Computed values

- AlAs, substitutional Zn on the Al site (Zn_Al), charge -1, no free-carrier scattering, 1e20 defects/cm³: r2SCAN + T-matrix and Boltzmann transport (remark: this method missed its lab check on dopants that give free carriers; the defect's scattering is probably a little low) average defect scattering rate of 0.5 THz phonons from the force-constant difference alone 0.0015 ns⁻¹, average defect scattering rate of 1 THz phonons from the force-constant difference alone 0.025 ns⁻¹, average defect scattering rate of 1.5 THz phonons from the force-constant difference alone 0.16 ns⁻¹, average defect scattering rate of 2 THz phonons from the force-constant difference alone 1.1 ns⁻¹, average defect scattering rate of 3 THz phonons from the force-constant difference alone 22 ns⁻¹, average defect scattering rate of 4 THz phonons from the force-constant difference alone 18 ns⁻¹
- Al(CH3)BrCl adsorbed on Al-terminated γ-TiAl(110): optB88-vdW//rev-vdW-DF2 (remark: the same calculation in rev-vdW-DF2 missed its lab check) adsorption energy, with more negative values meaning stronger binding -1.76 eV, ΔE_f (vs. Al(s), HBr(g), CH4(g), HCl(g), H2(g)) -3.53 eV